Calculations on rock-salt MgO with 1 Ba for Mg in 16 formula units (stress-free) with r2SCAN+rVV10 (remark: not checked against measurements) yield an energy relative to 0.937 rock-salt MgO + 0.063 rock-salt BaO of 314.7 meV per formula unit.